With r²SCAN, we obtain for ordered AlP0.5Sb0.5 (P3m1) (at 4 GPa) an a-axis length of 4.027 angstrom, a unit-cell edge length c of 6.681 angstrom, a crystallographic density Dx of 3.657 g cm⁻³, an average nearest-neighbour interatomic distance of 2.415 angstrom, a shortest center-to-vertex distance in the P coordination polyhedron of 2.344 angstrom and a largest P–ligand distance in the first coordination shell of 2.416 angstrom.